With r²SCAN+rVV10, we obtain for OH/H-terminated Ge(100)-(2×1), one OH and one H per dimer with the OH all on one side of the row, with 2.3 OH per nm² replaced by Cl (in-plane supercell area: 1.28 nm2) (remark: this method missed its lab check on level shifts) a shift of the vacuum level from the unmodified surface (against the potential deep in the slab) of 0.69 eV.
Calculations on the Si(111) surface with every top-layer Si capped by one OH, after 0.9 OH per nm² are exchanged for Cl (in-plane supercell area: 1.15 nm2) with rev-vdW-DF2//r²SCAN+rVV10 (remark: r2SCAN+rVV10 missed its lab check on level shifts) yield a shift of the vacuum level from the unmodified surface (against the potential deep in the slab) of 0.22 eV.
Calculations on a fluorinated rutile GeO2 (110) facet (initially 5.6 bridging and 5.6 terminal F/nm²) at a surface uptake of 0.9 HF/nm² (in-plane supercell area: 1.07 nm2) with r²SCAN+rVV10 (remark: sensitive to the slab's thickness) yield a shift of the vacuum level from the unmodified surface (against the potential deep in the slab) of 0.21 eV.